Calculated properties

Sn3Ag2Te4 [#12] by HSE → calculated lowest direct bandgap 0.70 eV, calculated band gap with SOC 0.32 eV, calculated SOC-corrected minimum direct gap 0.63 eV
NbK2CsO4 [#121] by HSE → calculated lowest direct bandgap 5.45 eV, calculated band gap with SOC 5.43 eV
GaCdCsBr4 [#11] by HSE → calculated lowest direct bandgap 3.64 eV, calculated band gap with SOC 3.62 eV
BiK3S3 [#198] by HSE → calculated lowest direct bandgap 3.42 eV, calculated band gap with SOC 3.02 eV, calculated SOC-corrected minimum direct gap 3.02 eV
Fr2LiTlF6 [Fm-3m] by r²SCAN → calculated lowest direct bandgap 3.95 eV, calculated band gap with SOC 3.42 eV, calculated SOC-corrected minimum direct gap 3.42 eV
Ag2CsBr3 [#63] by r2SCAN+rVV10 → calculated lowest direct bandgap 2.51 eV
Li2NaSiF8 [#10] by HSE → calculated lowest direct bandgap 3.98 eV
Sr2AsN2 [C2/m] by HSE → calculated lowest direct bandgap 1.10 eV
CaWO4 (calcium tungsten oxide) [#141] by HSE → calculated lowest direct bandgap 6.03 eV, calculated band gap with SOC 6.02 eV, calculated SOC-corrected minimum direct gap 6.02 eV
ZrMnS4 [#10] by HSE → calculated lowest direct bandgap 1.17 eV
Dy6SeO12 [#148] by HSE (remark: 4f levels left out) → calculated lowest direct bandgap 3.91 eV
C6H12N2O8S3Zn [P21] by HSE → calculated lowest direct bandgap 4.11 eV, calculated band gap with SOC 4.11 eV
Na2BeCl4 (sodium tetrachloroberyllate) [#62] by HSE → calculated lowest direct bandgap 7.00 eV, calculated band gap with SOC 6.99 eV
CeNaK2F8 [#119] by HSE → calculated lowest direct bandgap 0.24 eV
PbCH5SBr3 [Pm] by HSE → calculated lowest direct bandgap 2.46 eV, calculated band gap with SOC 1.23 eV, calculated SOC-corrected minimum direct gap 1.24 eV
NpThNa2N4 [#10] by HSE → calculated lowest direct bandgap 1.96 eV
Cr2MnPbO8 [#12] by HSE → calculated lowest direct bandgap 2.22 eV, calculated band gap with SOC 2.19 eV
GaCa3As3 [#176] by r2SCAN+rVV10 → calculated lowest direct bandgap 1.82 eV
AuSb2Xe2F12 [P-1] by HSE → calculated lowest direct bandgap 2.16 eV, calculated band gap with SOC 2.07 eV
FrOH·H2O [#36] by HSE → calculated lowest direct bandgap 5.49 eV, calculated band gap with SOC 5.44 eV, calculated SOC-corrected minimum direct gap 5.46 eV
YEuLiSe3 [#12] by HSE → calculated lowest direct bandgap 1.09 eV
ZrHSeBr [#160] by HSE → calculated lowest direct bandgap 2.72 eV, calculated band gap with SOC 2.34 eV, calculated SOC-corrected minimum direct gap 2.59 eV
K3AtBr2 [#164] by HSE → calculated lowest direct bandgap 4.05 eV, calculated band gap with SOC 3.14 eV, calculated SOC-corrected minimum direct gap 3.14 eV
ZnCeFrSe3 [#63] by HSE → calculated lowest direct bandgap 3.05 eV